DFT results

| crystal | symmetry | system | theory | remark | result |
|---|---|---|---|---|---|
| Ta2Nb6AsP7 | Amm2 | neutral Nb vacancy (site 4 of 4), 32-atom cell, from the pure elements | N12 | - | formation energy 4.93 eV |
| TiSn₃S₂Se₆ | - | tellurium at the sulfur position (next to 2 Sn and 1 Ti) in a sheet, 25% Te | PBEsol | - | electronic density of states near the Fermi level (within about 0.4 eV) 0.227 states/eV per atom |
| monoclinic V₂MoS₆ | C2/m | - | HSE12s | - | theoretical band gap Eg 0.00 eV |
| rhombohedral AgNCO | R3̄ | neutral vacant oxygen site, 24-atom cell, from the pure elements | r²SCAN+D4 | - | formation energy 0.19 eV |
| CdCN2 | R-3m | Zn substituting for Cd, 1 in 8 | HSE06 | - | substitutional energy -0.18 eV |
| CoAlSi | P21/m | Pd substituting for Co, 1 in 12 | PET-OMat-S (machine-learned potential) | - | substitutional energy 0.53 eV |
| orthorhombic GdMnGe₂O₇ | Cmme | selenium at the oxygen position (next to 2 Ge), 1 in 28 | RS-DDH | - | theoretical energy of the lowest unoccupied state relative to the highest occupied state 2.354 eV; total spin moment per cell 44 μB; maximum local spin moment 6.929 μB |
| Cd2ZnSeTe2 | P3m1 | I substituting for Te (site 3 of 4), 1 in 16 | AM05 | doubtful: it includes the strain energy of another functional's geometry | substitutional energy 0.62 eV |